With r²SCAN, we obtain for a bromine-for-arsenic substitution in CuAu-I GaAlAs2 (alloy with an ordered atomic arrangement) a d_min(Br–Al), q = +2 of 2.64 Å, an off-center distance of the Br dopant, charge state +2 of 0.07 Å, a d_min(Br–Al), q = +1 of 2.57 Å, an off-center distance of the Br dopant, charge state +1 of 0.11 Å, a d_min(Br–Al), q = 0 of 2.55 Å and an off-center distance of the Br dopant, charge state 0 of 0.12 Å.